First-principles data

| crystal | symmetry | case | method | remark | result |
|---|---|---|---|---|---|
| reaction Pt(MeCp)(CH3)3(g) + SiH2I2(g) → PtSi(s) + cyclo[C(CH2)CHCHCHCH](g) + 3/2 C2H4(g) + 2 H2(g) + 2 HI(g) | - | - | ωB97M(2) with measured sublimation enthalpies and rev-vdW-DF2's formation energy of the solid | the same calculation in ωB97M-V missed its lab check | reaction enthalpy at 298 K 1.24 eV |
| gaseous Si2H5(NiPr2) | - | name: (diisopropylamino)disilane | binary-encounter-Bethe (BEB) theory on Hartree-Fock orbitals with an ωB97M-V threshold | - | peak total electron-impact ionization cross section 25.8 Å² |
| the gas-phase dissociative electron attachment e⁻ + Si(O)H → SiO + H⁻ | - | - | B2GP-PLYP-D3(BJ)//ωB97X-D3(BJ) | not checked against measurements | thermochemical threshold energy at 0 K 0.39 eV |
| zinc-blende InP | F-43m | Si on In's site next to a vacancy of In, charge -2, Cs symmetry, local vibrational mode: the highest of 6 found about its light atoms, mainly a stretch of P-Si | r²SCAN | further local modes may be missing | isotope shift of the harmonic wavenumber (³⁰Si in place of ²⁸Si at the defect's Si) -9.0 cm-1 |
| CaNi₂Si₂ | I4/mmm | r2SCAN structure | r²SCAN + Boltzmann transport with a constant mean free path | not checked against measurements | transverse orbital magnetoresistance Δρ/ρ (averaged over three axes, with field times mean free path at 100 T nm) 1.2 %; transverse orbital magnetoresistance Δρ/ρ (averaged over three axes, with field times mean free path at 1000 T nm) 31 %; longitudinal orbital magnetoresistance Δρ/ρ (averaged over three axes, with field times mean free path at 100 T nm) 0.60 %; longitudinal orbital magnetoresistance Δρ/ρ (averaged over three axes, with field times mean free path at 1000 T nm) 16 % |
| stack of amorphous SiO2 on amorphous InGaZnO4 (model 2) | - | interface 2 | r²SCAN | one small model of the interface; the same calculation in HSE06 missed its lab check | valence band offset (VBM of amorphous InGaZnO4 less that of amorphous SiO2) 0.70 eV; conduction band offset (CBM of amorphous SiO2 less that of amorphous InGaZnO4) 4.15 eV |
| hexagonal wurtzite Al₀.₆₇Sc₀.₃₃N with 2.08% anion-site P doping | - | stress-free, one quasi-random Al32Sc16PN47 cell | LDA | the same calculation in r2SCAN+rVV10 missed its lab check | electromechanical coupling kt² 23.5 % |
| reaction 7/2 [Al(N(CH3)2)3]2(g) + 3 [CuCl]3(g) → Cu9Al4(s) + 3 AlCl3(g) + 21 CH3NCH2(g) + 21/2 H2(g) | - | - | RPBE//rev-vdW-DF2 | this method missed its lab check, putting depositions too far uphill | electronic reaction energy 16.03 eV; reaction free energy with each gas at 1 bar (200 °C) -8.56 eV; reaction free energy with each gas at 1 bar (300 °C) -12.86 eV; reaction free energy with each gas at 1 bar (400 °C) -17.18 eV |
| amorphous In-Ga-O with In:Ga = 3:1 | - | In atom (bonded to 6 O at 2.13 to 2.45 Å), defect-free, quenched sample 2 | LAK on r²SCAN geometries | such values missed their lab check, which had only other elements; a learned potential made the glass | quadrupole coupling C_Q of ¹¹⁵In -107 MHz |
| reaction Co(tmeda)Cl2* + Al* → Co(tmeda)Cl* + AlCl* on Al/Co-terminated CoAl(110) | - | tmeda: tetramethylethylenediamine | harmonic transition-state theory on r²SCAN+rVV10//rev-vdW-DF2 | the same calculation in rev-vdW-DF2 missed its lab check on barriers; the energy of spin polarization is rev-vdW-DF2's; may be too high, as its change with spin is borrowed; the path may rise further; only an estimate, as no saddle converged; the slab's lower magnetic state isn't used; further bonds break past the saddle | log10 of the forward rate constant in s⁻¹ (200 °C, per site at unit coverages) 4.3; log10 of the forward rate constant in s⁻¹ (300 °C, per site at unit coverages) 5.7; log10 of the forward rate constant in s⁻¹ (400 °C, per site at unit coverages) 6.6; log10 of the backward rate constant in s⁻¹ (300 °C, per site at unit coverages) -8.9 |
| amorphous mixed oxide of indium, gallium and zinc in the atomic proportions 4:2:3 | - | O atom (bonded to 1 In, 1 Ga and 1 Zn; to 2 In and 1 Ga without the defect; 3.79 Å from the defect) at an O vacancy (charge +2; the missing O was bonded to 2 In, 1 Ga and 1 Zn; nearest metals In at 2.0 Å, Zn at 2.3 Å, Ga at 2.3 Å, In at 2.7 Å and In at 3.4 Å) | HSE06 on r²SCAN geometries | such values missed their lab check; a learned potential made the glass; the structure isn't a minimum in HSE06 | quadrupole coupling C_Q of ¹⁷O -3.51 MHz |
| β-Si₃N₄ | P6₃/m | Pt replacing Si, charge +1, spin 1/2, about Cs symmetry, nucleus: N with 2 Si at 1.72 to 1.74 Å and 1 Pt at 1.96 Å, 1.96 Å from the atom with the most spin, mean of 2 alike | r²SCAN on HSE06 geometries | in a test radical the isotropic part was over 25% off the all-electron value | isotropic ¹⁴N hyperfine coupling a 8.01 MHz; axial ¹⁴N hyperfine coupling b (A∥ = a + 2b) 8.31 MHz |
| reaction CN* → C* + N* on Si-terminated C54-TiSi2(111) | - | - | optB88-vdW//rev-vdW-DF2 | the same calculation in rev-vdW-DF2 missed its lab check; the surface itself rearranges | activation barrier from the adsorbed reactant 0.98 eV |
| [Sc(H₃SiO₄)(H₂O)₅]²⁺ in aqueous solution | - | octahedral, singlet, ligand bound by 1 O, protonated at O ×3; ligand, in any protonation state: silicate | B3LYP-D4/C-PCM with no outer waters | - | highest harmonic wavenumber 3824 cm-1 |
| interstitial O in non-crystalline In-Zn oxide of metal ratio In:Zn = 5:1 | - | mean over sites | HISS | a learned potential made the glass; not checked against measurements, and a related check on crystals missed | transition level below conduction band (0/-2) 0.86 eV; transition level above valence band (0/-2) 1.92 eV |
| Hf(OtBu)4 adsorbed on Ru(0001), with a quarter layer of O in hcp hollows (2×2) | - | coverage 0.57 per nm², intact | rev-vdW-DF2 | a bond of the surface opens | shortest bond from adsorbate Hf to surface O 2.20 Å |